DFT results

crystal  symmetry  system  functional  remark  step dipole moment per repeat unit (positive when it reduces the work function) [D]
NiSi2  -  loosely packed step along the [11-2] direction on the (111) facet, fluorite structure, unreconstructed, terrace ending in a whole Si-Ni-Si layer, one layer high, from the vicinal (021) surface with terraces 3.8 Å wide, second lowest-energy edge termination in PBEsol at midway chemical potentials, whose least coordinated atom is Ni with 4 neighbours, with 1 fewer Si atom per period than the crystal and its terraces would have  DFT (PBEsol)  rough, as it depends on the slab's thickness; such dipoles came out smaller than the few measured ones  0.052
cubic NiAl  Pm-3m  [1-10]-oriented step edge on the (110) face, single-height unreconstructed steps separated by 11.4 Å terraces on (4 4 -1), edge termination ranked second in stability by PBEsol at the centre of the chemical potential window, lowest coordination number 7 on Ni, 0.5 Al atoms missing per period with respect to bulk and terraces  r2SCAN+rVV10 on rescaled PBEsol geometries  such dipoles came out smaller than the few measured ones  0.170